Calculated properties

| formula | space group | system | theory | remark | result |
|---|---|---|---|---|---|
| amorphous In-Ga-Zn-O (In:Ga:Zn = 2:1:1) | - | O atom (bonded to 4 In; 3.47 Å from the defect) at two interstitial H from a split H2 (charge 0; as one H on metal and a hydroxyl; the metals nearest to either H are In at 1.7 Å, Zn at 2.5 Å, Ga at 2.6 Å, In at 2.6 Å and Ga at 3.0 Å) | r²SCAN | such values missed their lab check; a learned potential made the glass; the structure isn't a minimum in HSE06; the sign means little, as η is near 1 | ¹⁷O NMR quadrupolar coupling parameter C_Q 2.51 MHz; EFG tensor asymmetry 0.98 |
| monoclinic ZrO₂ | - | nearest-neighbor v(O)–Cl(O) pair, charge +2, spin 1/2, on the O site with 3 Zr at a mean 2.09 Å and the O site with 3 Zr at a mean 2.09 Å, about C1 symmetry, nucleus: Zr with 6 O at 2.03 to 2.28 Å, 3.48 Å from the atom with the most spin | r2SCAN on HSE06 geometries | not checked against measurements | CQ(⁹¹Zr) -57.2 MHz |
| a-InZnO (In:Zn = 1:2) | - | O atom (bonded to 3 In; to 2 In and 2 Zn without the defect; 2.24 Å from the defect) at interstitial H (charge +1; as a hydroxyl; nearest metals In at 2.5 Å, In at 2.5 Å, In at 2.6 Å, In at 2.7 Å and In at 3.5 Å) | HSE06 on r2SCAN geometries | such values missed their lab check; a learned potential made the glass; includes a lasting rearrangement of the glass | ¹⁷O NMR quadrupolar coupling parameter C_Q 5.31 MHz |
| adsorbate-free Rh(111) | - | band of the antisymmetric Ti-Cl stretch of Cl bonded to Rh and Ti (one mode per cell) at the reacting site after the step TiCl4 → TiCl3* + Cl*, 1.0 nm² per periodic cell | rev-vdW-DF2 | such values missed their lab check in r2SCAN+rVV10; the product may have lower forms | harmonic frequency ω 356 1/cm |
| a shorted capacitor of polar (Pca21) Hf0.5Zr0.5O2 (001) between Nb-ended NbN(111) electrodes | - | 8 cation planes thick, ordered alloy, rock-salt NbN strained to fit the film, abrupt single-domain model, polarization counted from cubic fluorite, polarized from bottom to top, with one O moved from the film's outermost layer into the electrode at the top interface, one per 79 Å², neutral cell | PBEsol with a finer k-mesh on r2SCAN+rVV10 geometries | the same calculation in r2SCAN+rVV10 missed its lab check; an electrode reconstructed; includes a change in the film far from the defect | film-to-electrode O transfer energy ΔE 2.27 eV |
| H interstitial near the interface of SiO₂ on both c-plane faces of 4H-SiC (model no. 3) | - | d = 1.4 Å into a-SiO₂, interface 1 (4H-SiC Si face, (0001)), 1C bonded at charge +1, 1C bonded at charge -1 | TASK | one site in one model; its rebonding leaves an atom further out short of a bond; the same calculation in HSE06 missed its lab check | E(+1/0) − EV in terms of the 4H-SiC valence band edge 1.45 eV; E(0/-1) − EV in terms of the 4H-SiC valence band edge 2.14 eV |
| antipolar orthorhombic (Pbca) Hf₀.₇₅Zr₀.₂₅O₂ doped with 6.25 cat.% Al, charge-compensated by oxygen vacancies on 1.56% of the O sites | - | 0 GPa, Hf₂₃Zr₇Al₂O₆₃ quasirandom supercell, single configuration | r2SCAN+rVV10 | - | volume per cation 32.74 Å^3 |
| low-density a-InGaZnO₄ (ρ = 5.24 g/cm³) | - | Ga atom (with a share of the trapped electrons; neighbours O at 1.88, 1.90 and 1.91 Å; nearest metal Ga at 2.56 Å; 1.63 Å from the defect) at an O vacancy with one H 2.8 Å away (charge -1; as H on metal; the missing O was bonded to 2 Ga and 2 Zn; the metals nearest to the vacant site are Ga at 1.5 Å, Ga at 1.6 Å, Zn at 2.5 Å, Zn at 2.8 Å and Ga at 3.6 Å) | r²SCAN | not checked against measurements; a learned potential made the glass; metals trap two of the electrons, and in HSE06 such forms are almost never as stable as charge +1; without the cell's charged background, about 0.2 eV higher per unit of positive charge; with the core hole its sign may differ | ΔEB(Ga 1s, initial state) with respect to the pristine-film Ga average 0.05 eV; Ga 1s BE shift (initial state only, same atom, defective minus pristine) -0.08 eV |
| bare Mo(110) | - | N atom (in C2H6NSi; bonded to 2 C and Si) of reacted SiH3(NMe2) (split into C2H6NSi (on Mo) and 3 × H (on Mo)), coverage 0.89 per nm² | RPBE ΔSCF on r2SCAN+rVV10 geometries | not checked against measurements; other products may be lower | core-level N 1s binding-energy shift (relative to N bonded to 2 C and Si in gaseous SiH3(NMe2), after adding the adsorbate-free surface's work function) -1.49 eV |
| alpha-Al₂O₃ | No. 167 | point defect Taᵢ, charge +1, spin 1, about S6 symmetry, nucleus: O with 4 Al at 1.84 to 1.98 Å, 4.29 Å from the atom with the most spin, mean of 6 alike | r2SCAN on HSE06 geometries | in a test radical the isotropic part was over 25% off the all-electron value | isotropic hyperfine parameter a for ¹⁷O -0.90 MHz; ¹⁷O anisotropic hfi parameter (A∥ − a)/2 -0.23 MHz |
| amorphous Si-O-C network in which 9% of the atoms are C and none are H (model stoichiometry Si₄₂C₁₀O₆₄) | - | reaction Si-O + CH3OH → Si-OCH3 + H-O of one molecule with one Si-O bond, transition state for one representative 1.66 Å bond, attacked Si coordinated to 3 O and 1 C, leaving O coordinated to 2 Si at 129° to that bond | r2SCAN+rVV10 | the glass is a bond-switching model | imaginary wavenumber ν̃‡ with the spectator glass atoms fixed 631 1/cm; internuclear distance r between the attacked silicon and the leaving oxygen 2.01 Å; interatomic distance from the attacked Si center to the O of the reacting molecule 1.83 Å; distance between the O of the molecule and the transferred H 1.26 Å; d(O_leaving–H_transferred) 1.13 Å |
| amorphous In-Ga-Zn oxide (In:Ga:Zn = 2:3:1) | - | In atom (bonded to 6 O; 3.97 Å from the defect) at an O vacancy with one H 3.4 Å away (charge -1; as H on metal; the missing O was bonded to 2 In, 1 Ga and 1 Zn; the metals nearest to the vacant site are In at 1.5 Å, In at 1.8 Å, In at 2.6 Å, In at 2.8 Å and Ga at 3.4 Å) | LAK on r2SCAN geometries | such values missed their lab check, which had only other elements; a learned potential made the glass; metals trap two of the electrons, and in HSE06 such forms are almost never as stable as charge +1 | QCC C_Q for In-115 234 MHz |
| cleavage of the Si–O bond by H₃PO₄ in water for the Si(OH)F₂-OSiH₃ cluster model of SiO₂ | - | microsolvated by 4 extra waters, 1 mol/L etchant, associative route | ωB97M-V/SMD//B3LYP-D4 | this method missed its lab check | electronic energy ΔE of the product complex referenced to the free reactants -27.9 kJ/mol |
| titanium nitride TiN | No. 225 | (100) cleavage through a layer of substitutional Cl on N sites, Cl coverage 2.79 nm⁻², i.e. 1 per 4 surface primitive cells, neutral supercell, 2.12 Å interplanar spacing at the cut, both fracture faces terminated by Ti and N | r2SCAN+rVV10 on r2SCAN geometries | not checked against measurements | rigid ΔW_sep per Cl atom (doped minus pure crystal) -1.49 eV; rigid-block cohesive strength estimated at the separation of maximum traction in r2SCAN 28.1 GPa; relative change in peak traction compared with the pure crystal, estimated at the r2SCAN peak opening -17.2 % |
| wurtzite CdS | P63mc | Rh on Cd's site, in the growth that favours it most, with chemical potentials relative to the elements of -0.24 eV for Rh and -0.64 eV for Cd | r2SCAN+rVV10 with HSE06 band edges | the defect may not keep this charge in a larger cell; an unsure finite-size correction; not checked against measurements | charge-state +3 formation energy (EF at the VB maximum) 1.24 eV |
| elementary step AlH(CH₃)₂* → Al(CH₃)₂* + H* on IrAl(110) (Al/Ir termination, CH₃ precoverage 7.8 nm⁻²) | - | slab cell with a surface area of 1.02 nm² | RPBE//rev-vdW-DF2 | an adsorbed state may be short-lived; the surface itself rearranges; the layer rearranges into a higher form than its reference, and a lower one may exist; the reactant is unbound in this method, so this means little | activation energy from the adsorbed reactant 1.77 eV |
| molecule of O₂ occupying an interstice in an amorphous oxide of Ga and Zn in the atomic ratio 5:1 | - | void-adjacent site where it sits as triplet O₂ in charge state 0, neither O bonded to a metal | HSE | a learned potential made the glass; not checked against measurements, and a related check on crystals missed; one site in one model | Ec − ε(-2/0) 0.90 eV; Ec − ε(-1/0) 0.90 eV; Ec − ε(-2/-1) 0.90 eV |
| pristine CoSi₂(111) terminated by a complete Si–Co–Si triple layer | - | C atom (bonded to 3 H and C; one of 3 alike) of intact adsorbed tBuOH, surface concentration Γ = 0.91 nm⁻² | RPBE ΔSCF on r2SCAN+rVV10 geometries | its lab check passed, but had no case like this; the hole is probably overscreened in this small cell | C 1s binding energy (referenced to the Fermi level, calibrated to one measured line) 285.18 eV |
| a-GaZnO (Ga:Zn = 2:1) | - | O atom (bonded to 3 Ga; 2.47 Å from the defect) at an O vacancy with one H 2.0 Å away (charge -1; as H on metal; the missing O was bonded to 2 Ga and 2 Zn; the metals nearest to the vacant site are Ga at 1.5 Å, Zn at 1.6 Å, Ga at 2.0 Å, Zn at 2.7 Å and Zn at 2.8 Å) | r²SCAN | such values missed their lab check; a learned potential made the glass; metals trap two of the electrons | ¹⁷O NMR quadrupolar coupling parameter C_Q 5.09 MHz; EFG tensor asymmetry 0.42 |
| magnesium zinc selenide MgZnSe₂ | No. 115 | point defect Cuᵢ, ordered alloy | DD-RSH-CAM | a lower state may be missing; a charge may not be stable; a further charge may be stable; this method missed its lab check | max. stable charge state q 2 e; lowest charge state that is stable -1 e |
| gaseous ZrCl3(StBu) | - | name: (tert-butanethiolato)trichlorozirconium | binary-encounter-Bethe (BEB) theory on G0W0 levels//ωB97X-D3(BJ) | not checked against measurements | total electron ionization (EI) cross-section maximum 29.8 Å²; electron ionization (EI) cross-section peak energy 69 eV |
| the reaction Ir(EtCp)(chd)* + O* → Ir(cyclo[CH2CHCHCHCHCH])(EtCp)* + OH* on Ir(100) | - | chd: 1,3-cyclohexadiene | optB88-vdW//rev-vdW-DF2 | the same calculation in rev-vdW-DF2 missed its lab check; an adsorbed state has a lower form, perhaps behind a barrier; a lower path, on which other bonds change too, may exist | activation barrier from reactants adsorbed at infinite separation 1.27 eV |
| a-InZnO (In:Zn = 2:1) | - | O atom (bonded to 2 In and 2 Zn; 3.49 Å from the defect) at an O vacancy (charge +2; the missing O was bonded to 2 In and 2 Zn; nearest metals Zn at 2.1 Å, In at 2.4 Å, Zn at 2.5 Å, In at 2.7 Å and In at 3.2 Å) | r²SCAN | such values missed their lab check; a learned potential made the glass | ¹⁷O NMR quadrupolar coupling parameter C_Q 3.05 MHz; EFG tensor asymmetry 0.20 |
| a free-standing (100) film of 6 cation layers cut from α-PbO2-type (Pbcn) TiO2 | - | indexed on a 4.5 × 5.5 × 4.9 Å cell, with 1 HF taken up on each face per 27 Å² cell | one-shot HSE06 on r2SCAN+rVV10 orbitals and geometries | not checked against measurements | surface energy σ (mean of both faces, relative to the crystal and free HF at 0 K) 0.2 J m⁻²; ΔE per adsorbed HF with respect to the clean film (negative when adsorption is favored) -1.785 eV |